Simulation summary

Q: What does TASK give for Ga on Al's site near the interface of amorphous Al2O3 on amorphous InGa3Zn2O8 (1.2 Å into the amorphous Al2O3 from interface 2, at a site bonded to 4 O) (remark: one site in one model; shallow levels aren't counted; includes a wider rearrangement of the stack)?
A: The stable charge q between the valence and conduction band edges of a-InGa3Zn2O8 is 0.00 e.